Ti2GeWN6 [P-1] by r2SCAN → average volume per atom 13.2 Å³ per atom
Al5N4 [I-4] by r2SCAN → total magnetic moment per atom 0.00 Bohr magnetons per atom
Ni2In2O5 [P-1] by r2SCAN+U → total magnetic moment per atom 0.00 Bohr magnetons per atom
NbCuSiSb [P4/nmm] by r2SCAN+rVV10 → formation enthalpy -0.13 eV/atom
BaInAlSi [Amm2] by r2SCAN → average volume per atom 26.5 Å³ per atom
BiAl2O5 [P2_1/m] by r2SCAN+rVV10 → crystal density 6.48 g/cc, energy above the convex hull of competing phases 64 meV per atom, cohesive energy 5.52 eV/atom
Hf3S5 [P-1] by r2SCAN+rVV10 → average volume per atom 20.5 Å³ per atom
Mg2AsBr [R-3m] by HSE06 → calculated band-gap energy 1.43 eV
Nb2MoO6 [P2_1/c] by r2SCAN → crystal density 6.09 g/cc, energy above the convex hull of competing phases 37 meV per atom, cohesive energy 6.51 eV/atom, density of states at the Fermi energy 0.18 per eV per atom
U3Si [C2/m] by r2SCAN → calculated band-gap energy 0.00 eV [measured: U3Si (I4/mcm): band gap = 0 eV (metallic, no gap)]
La3ScGe3 [Cc] by r2SCAN → formation enthalpy -0.91 eV/atom
YFeInGaN4 [Pmn21] by r2SCAN → crystal density 6.08 g/cc, energy above the convex hull of competing phases 87 meV per atom, cohesive energy 4.78 eV/atom